| compound | system | functional | Cr 4s character of the excess-electron orbital in the relaxed anion [%] | Cr 3d character of the excess-electron orbital in the relaxed anion [%] | contribution from outside the free atoms' occupied shells to the extra electron's orbital in the optimised anion [%] | RMS orbital radius of the additional electron in the relaxed negative ion [Å] |
|---|---|---|---|---|---|---|
| gaseous Cr(acac) | name: (acetylacetonato)chromium | ωB97M-V//ωB97X-D3(BJ) | 63 | 12 | 20 | 2.5 |